Simulation summary

Q: What does MACE-MPA-0 (machine-learned potential) give for a neutral Ti vacancy (13-fold site) in hexagonal Ti₆IrGe₂ (P6̄2m) (27-atom cell, from the pure elements) (remark: doubtful: it relaxed to a cell whose proportions differ from the given one's by over 8%)?
A: The defect formation energy is 2.55 eV.

Q: What does SevenNet-0 (machine-learned potential) give for substitutional Gd on the Cd site in CdSiP₂ chalcopyrite (1 in 8)?
A: The substitutional energy is -1.56 eV.

Q: What does vdW-DF3-opt2 give for trigonal Al₃B₃N₃SbP₂ (P31m)?
A: The average volume per atom is 12.4 Å³ per atom.

Task: estimate the DFT-r2SCAN result for the (112̄0) surface plane of hexagonal Hf₄AlC₂Te (P6̄m2) (5.0 Å film).
Answer: average nearest-neighbor distance ⟨dNN⟩ 2.340 Å, film thickness (nucleus to nucleus) 4.793 Å and closest atom–atom distance 2.143 Å

Task: estimate the r²SCAN+SOC result for substitutional Na on the Pd site (site 1 of 2) in α-NbPd₃ (1 in 27).
Answer: substitutional energy 2.08 eV

Q: What does r²SCAN+D3(BJ) give for the (001) surface plane of triclinic NaSO₄ (P1̄) (17.3 Å film)?
A: The surface energy is 0.37 J/m2.

Q: What does PET-OMat-S (machine-learned potential) give for a neutral Zr vacancy (site 1 of 2) in orthorhombic Zr₃Ni₄Bi₂Sb₂ (Fmm2) (33-atom cell, from the pure elements)?
A: The defect formation energy is 2.93 eV.

Task: estimate the r²SCAN+D3(BJ)-ATM result for orthorhombic ordered Cd₀.₅Zn₀.₅O (Pna2₁).
Answer: calculated widest band gap in the vicinity of the Fermi level 0.484 eV and calculated highest occupied to lowest unoccupied eigenvalue gap 0.484 eV

Task: estimate the OFR2 result for substitutional Re on the Ti site in anti-CdI2-type Ti₂O (1 in 18) (remark: doubtful: it includes the strain energy of another functional's geometry).
Answer: substitutional energy 2.63 eV

Task: estimate the DFT-r2SCAN result for the (101̄0) surface plane of trigonal LiCrSe₂ (P3̄m1) (9.5 Å film).
Answer: conduction band minimum below the vacuum level 5.22 eV

Task: estimate the rev-vdW-DF2 result for Al substituting for Si (9-fold site) in Y3Pt2Si3 (Cmcm) (1 in 18).
Answer: electronic DOS in a window of about ±0.4 eV centered on the Fermi energy 0.419 states/eV per atom

Q: What does DFT-r2SCAN give for the (100) surface of Ti4CoCu3 (I4mm) (6.4 Å film)?
A: The calculated bandgap energy is 0.00 eV.

Q: What does DFT-PBEsol give for the (001) surface plane of orthorhombic VAlF₅ (Immm) (3.8 Å film) (remark: doubtful: the cell isn't fully relaxed)?
A: The work function Φ is 7.36 eV.

Q: What does DFT-r2SCAN give for monoclinic KAlS₂ (C2/c)?
A: The direction-averaged hole mass mh (harmonic mean) is 2.366 mₑ and the median ħω of optical transitions is 7.784 eV.

Q: What does GAM give for Sr2Ca2Zn3 (R-3m)?
A: The electronic DOS in a window of about ±0.4 eV centered on the Fermi energy is 0.823 states/eV per atom.

Q: What does SG4 give for substitutional Sc on the Zr site (site 4 of 4) in trigonal Zr₅Te₆ (P3̄m1) (1 in 15)?
A: The electronic DOS in a window of about ±0.4 eV centered on the Fermi energy is 0.623 states/eV per atom.

Q: What does AM05 give for the (100) surface plane of tetragonal BaLa₂O₂ (I4/mmm) (8.3 Å film) (remark: doubtful: it includes the strain energy of another functional's geometry)?
A: The surface energy is 0.72 J/m2.

Task: estimate the PBEsol+DMFT result for rhombohedral SrNi₄O₈ (R3̄m).
Answer: largest paramagnetic-state d-shell local moment at long times 1.670 μ_B and maximum instantaneous local moment of a d shell 1.768 μ_B

Task: estimate the DFT-r2SCAN result for tetragonal FeCoAl₂ (P4/mmm) (under +2.25% of biaxial strain in the (001) plane) (remark: doubtful: the cell isn't fully relaxed).
Answer: electronic DOS in a window of about ±0.4 eV centered on the Fermi energy 0.601 states/eV per atom, spin polarization ratio near the Fermi energy -53.68 % and largest local magnetic moment (spin contribution) 1.942 μ_B

Q: What does DFT-HSE06 give for a (001) film of CrPd₄ (about 8 Å thick, with V for the outermost Cr) (remark: doubtful)?
A: The work function Φ is 4.74 eV.

Task: estimate the SevenNet-l3i5 (machine-learned potential) result for neutral Cu on the Ta site in cubic TaRhCu₄ (F4̄3m) (24-atom cell, from the pure elements).
Answer: defect formation energy 1.28 eV

Task: estimate the DFT-PBEsol result for Ta substituting for Ag (site 1 of 2) in Ag3PS4 (Pmn21) (1 in 12).
Answer: substitutional energy 0.44 eV

Task: estimate the MS-PBEl result for the (001) surface plane of orthorhombic UTcC₂ (Pnma) (16.4 Å film).
Answer: work function Φ 4.51 eV

Task: estimate the DFT-PBEsol result for triclinic ordered Li₀.₅Na₀.₅PbBr₀.₅Cl₂.₅ (P1).
Answer: ΔHf -1.42 eV per atom

Q: What does DFT-r2SCAN give for a neutral Ir vacancy (site 1 of 3) in tetragonal ordered YIr₂Ge₁.₅Si₀.₅ (P4̄m2) (30-atom cell)?
A: The average displacement of first-nearest-neighbor atoms away from the defect site is -0.138 Å and the maximum atomic displacement in the host lattice is 0.147 Å.

Q: What does HISS give for a neutral Sr vacancy in SrPdZnGa2 (I-4m2) (25-atom cell)?
A: The electronic DOS in a window of about ±0.4 eV centered on the Fermi energy is 0.353 states/eV per atom.

Task: estimate the optB88-vdW result for substitutional Cr on the Mn site in cubic TiW₂Mn (F4̄3m) (1 in 8) (remark: doubtful: it includes the strain energy of another functional's geometry).
Answer: substitutional energy 0.30 eV

Q: What does DFT-PBEsol give for neutral Ag on the La site (next to 3 Ag and 4 Ni) in monoclinic La₂NiAg (P2₁/m) (32-atom cell, from the pure elements)?
A: The defect formation energy is 0.87 eV.

Task: estimate the DFT-PBEsol result for a neutral native Ge interstitial in orthorhombic ordered Si₀.₅Ge₀.₅ (Amm2) (under +1.5% of biaxial strain in the (10-10) plane, 32-atom cell, Ge-rich) (remark: doubtful).
Answer: defect formation energy 2.61 eV

Q: What does DFT-r2SCAN give for a neutral Cu vacancy in tetragonal YCuMnGe₂ (I4̄m2) (25-atom cell)?
A: The electronic DOS in a window of about ±0.4 eV centered on the Fermi energy is 0.403 states/eV per atom, the spin polarization ratio near the Fermi energy is -32.49 %, the net spin magnetization integrated over the cell is 19.09 μ_B and the largest local magnetic moment (spin contribution) is 3.732 μ_B.

Q: What does LDA (VWN) give for hexagonal Sc₆Sb₂P (P6̄2m)?
A: The electronic DOS in a window of about ±0.4 eV centered on the Fermi energy is 1.254 states/eV per atom.

Task: estimate the DFT-r2SCAN result for neutral Fe on the Mn site (4-fold site) in monoclinic FeMn₂S₄ (Cm) (28-atom cell).
Answer: electronic DOS in a window of about ±0.4 eV centered on the Fermi energy 0.453 states/eV per atom, spin polarization ratio near the Fermi energy 44.46 %, net spin magnetization integrated over the cell 0.182 μ_B and largest local magnetic moment (spin contribution) 3.948 μ_B